Calculated properties

| formula | space group | case | method | softest optical mode frequency at q = 0 (negative if unstable) [cm⁻¹] |
|---|---|---|---|---|
| HP3-silicon disulfide | - | - | DFT (r2SCAN) | 124.2 |
| copper gallium oxide | P3m1 | - | MACE-MPA-0 (machine-learned potential) | 57.69 |
| indium gallium arsenide InGa₂As₃ | P3m1 | - | DFT (PBEsol) | 42.11 |
| WSSe | P3̄m1 | (0001) biaxial strain, ε = +1.5% | PBE+D3(BJ) | 26.76 |